Calculations on the gas-phase dissociative ionization e⁻ + ZrCl2(OtBu) → ZrCl2⁺ + OtBu + 2 e⁻ with PBE0-D3(BJ)//ωB97X-D3(BJ) (remark: not checked against measurements) yield a reaction threshold energy from thermochemistry at 0 K of 12.47 eV.
With ωB97M-V//ωB97X-D3(BJ), we obtain for the gas-phase dissociative electron attachment e⁻ + SiMe2(SiH3) → SiMe2 + SiH3⁻ (remark: not checked against measurements) a reaction threshold energy from thermochemistry at 0 K of 0.71 eV.
With B2GP-PLYP-D3(BJ)//ωB97X-D3(BJ), we obtain for the gas-phase dissociative electron attachment e⁻ + Zr(NMe2)2(OH)2 → Zr(NMe2)2(OH) + OH⁻ (remark: not checked against measurements) a reaction threshold energy from thermochemistry at 0 K of 3.71 eV.
With r2SCAN-D4//ωB97X-D3(BJ), we obtain for the gas-phase dissociative ionization e⁻ + GeH2(tBu) → GeH2 + tBu⁺ + 2 e⁻ (remark: not checked against measurements) a reaction threshold energy from thermochemistry at 0 K of 8.55 eV.
Calculations on gas-phase dissociative attachment (e + MoCl(CO)5 → CO + MoCl(CO)4⁻) with PBE0-D3(BJ)//ωB97X-D3(BJ) (remark: not checked against measurements) yield a reaction threshold energy from thermochemistry at 0 K of -2.30 eV.
With r2SCAN-D4//ωB97X-D3(BJ), we obtain for electron-impact ion-pair formation from gas-phase InF2Br giving InF2⁺ and Br⁻ (remark: not checked against measurements) a reaction threshold energy from thermochemistry at 0 K of 8.86 eV.
With ωB97M-V//ωB97X-D3(BJ), we obtain for the gas-phase dissociative ionization e⁻ + WO2(OiPr)2 → WO2(OiPr) + OiPr⁺ (rearranged) + 2 e⁻ (remark: not checked against measurements) a reaction threshold energy from thermochemistry at 0 K of 10.28 eV.
Calculations on the gas-phase dissociative ionization e⁻ + SiF3(dmae) → SiF3⁺ + dmae + 2 e⁻ (dmae: 2-dimethylaminoethoxo) with r2SCAN-D4//ωB97X-D3(BJ) (remark: not checked against measurements) yield a reaction threshold energy from thermochemistry at 0 K of 14.33 eV.
With CCSD(T)//ωB97X-D3(BJ), we obtain for the gas-phase dissociative ionization e⁻ + SnH2Cl2 → SnHCl2⁺ + H + 2 e⁻ (remark: not checked against measurements) a reaction threshold energy from thermochemistry at 0 K of 11.28 eV.
Calculations on the gas-phase dissociative ionization e⁻ + SnMeCl2 → SnCl2 + CH3⁺ + 2 e⁻ with PBE0-D3(BJ)//ωB97X-D3(BJ) (remark: not checked against measurements) yield a reaction threshold energy from thermochemistry at 0 K of 10.98 eV.
With PBE0-D3(BJ)//ωB97X-D3(BJ), we obtain for the gas-phase dissociative electron attachment e⁻ + Sn(OMe)3 → Sn(OMe)2⁻ + OCH3 (remark: not checked against measurements) a reaction threshold energy from thermochemistry at 0 K of 0.40 eV.
Calculations on the gas-phase dissociative electron attachment e⁻ + ZrCl2(NEtMe) → ZrCl2⁻ + NEtMe with ωB97M-V//ωB97X-D3(BJ) (remark: not checked against measurements) yield a reaction threshold energy from thermochemistry at 0 K of 2.52 eV.
With B2GP-PLYP-D3(BJ)//ωB97X-D3(BJ), we obtain for the gas-phase dissociative electron attachment e⁻ + TiCl3(NC4H8) → TiCl2(NC4H8) + Cl⁻ (ligand: pyrrolidino) (remark: not checked against measurements) a reaction threshold energy from thermochemistry at 0 K of 0.88 eV.
With ωB97M-V//ωB97X-D3(BJ), we obtain for the gas-phase EI fragmentation C2F5I + e⁻ → [CF3CFI]⁺ + F + 2e⁻ (parent molecule: pentafluoroiodoethane) a reaction threshold energy from thermochemistry at 0 K of 13.47 eV.
With ωB97M-V//ωB97X-D3(BJ), we obtain for the electron-induced heterolysis BCl2(OH) → BCl2⁺ + OH⁻ in the gas phase (remark: not checked against measurements) a reaction threshold energy from thermochemistry at 0 K of 11.86 eV.
With PBE0-D3(BJ)//ωB97X-D3(BJ), we obtain for the gas-phase dissociative ionization e⁻ + Mo(PhEt)(CO) → Mo(CO) + PhEt⁺ + 2 e⁻ (PhEt: ethylbenzene) (remark: not checked against measurements; the double hybrid and the other functionals disagree) a reaction threshold energy from thermochemistry at 0 K of 11.15 eV.
Calculations on the gas-phase reaction e + GaCl(OH) → Ga(OH) + Cl⁺ + 2e with CCSD(T)//ωB97X-D3(BJ) (remark: not checked against measurements) yield a reaction threshold energy from thermochemistry at 0 K of 14.97 eV.
Calculations on the gas-phase reaction e + HCN → CH + N⁺ + 2e (parent molecule: hydrogen cyanide) with B2GP-PLYP-D3(BJ)//ωB97X-D3(BJ) (remark: this method's mean absolute error is over its lab check's limit) yield a reaction threshold energy from thermochemistry at 0 K of 24.11 eV.
With B2GP-PLYP-D3(BJ)//ωB97X-D3(BJ), we obtain for the gas-phase dissociative electron attachment e⁻ + SeEt2 → SeEt + C2H5⁻ (remark: not checked against measurements) a reaction threshold energy from thermochemistry at 0 K of 2.86 eV.
Calculations on the reaction AlF(NH2)(g) + e⁻ → AlF(g) + NH2⁻(g) with r2SCAN-D4//ωB97X-D3(BJ) (remark: not checked against measurements) yield a reaction threshold energy from thermochemistry at 0 K of 1.99 eV.
Calculations on the gas-phase dissociative electron attachment e⁻ + SiF(OMe)2 → SiF(OMe)⁻ + OCH3 with PBE0-D3(BJ)//ωB97X-D3(BJ) (remark: not checked against measurements) yield a reaction threshold energy from thermochemistry at 0 K of 2.64 eV.
With PBE0-D3(BJ)//ωB97X-D3(BJ), we obtain for the gas-phase dissociative ionization e⁻ + Ir(C5Me5) → Ir + C5Me5⁺ + 2 e⁻ (remark: not checked against measurements; includes a large, rough spin-orbit shift; a ground state's spin is unsure) a reaction threshold energy from thermochemistry at 0 K of 9.71 eV.
Calculations on the gas-phase dissociative ionization e⁻ + FeCp(SiH3)(CO) → FeCp(SiH3) + CO⁺ + 2 e⁻ with ωB97M-V//ωB97X-D3(BJ) (remark: not checked against measurements) yield a reaction threshold energy from thermochemistry at 0 K of 15.04 eV.
Calculations on dissociative attachment (e + SbCl → Sb⁻ + Cl, gas phase) with B2GP-PLYP-D3(BJ)//ωB97X-D3(BJ) (remark: not checked against measurements) yield a reaction threshold energy from thermochemistry at 0 K of 2.11 eV.